First-principles data

HSE06 gives the (11-20) face of ordered Cd0.5Zn0.5Se0.75Te0.25 (R3m, #160) (6.3 Å slab) a computed min. direct gap of 2.375 eV.
r2SCAN predicts that Cl_O in Ba2IrO4 (P4/mmm, #123) (1/16 substitution) (remark: not the ground state) has a total spin magnetic moment of the cell of 11 Bohr magnetons and a maximum site-projected spin moment of 1.348 Bohr magnetons.